First-principles data

[PBE] GeN8Si5 in Pm, -4.5% biaxial strain in the (001) plane, other dimensions held (remark: doubtful): hole mass (harmonic mean over directions) = 1.500 m_e, energy relative to the unstrained cell = 80.11 meV/atom
[SCAN] CsCl-type CoSi in Pm-3m: net magnetic moment = 0.5 μB/atom
[BLYP] BaNbO6Ti2 in R32, at 6 GPa: density of states within about 0.2 eV of the Fermi level = 0.809 states/eV per atom
[WC] α-MoSi2 in I4/mmm: transverse speed of sound in a polycrystal = 5.453 km/s, elastic Debye temperature = 750.5 K; vs expt.: Debye temperature = 684 K
[PET-OMAD-S+D3(BJ) (machine-learned potential)] Ge3O8Ti in C2/m, +2% biaxial strain in the (010) plane: volume = 10 Å³/atom
[HSE06@PBE] Pb3S2Se in I4/mmm, -1% biaxial strain in the (001) plane: calculated band gap = 0.4 eV
[PET-OMAD-S (machine-learned potential)] Ba4O15PbSn5 in P4/mmm, +1% biaxial strain in the (001) plane: volume = 14 Å³/atom
[r²SCAN] Hf2O8TaZr in Pmm2 (remark: doubtful): density of states within about 0.4 eV of the Fermi level = 0.279 states/eV per atom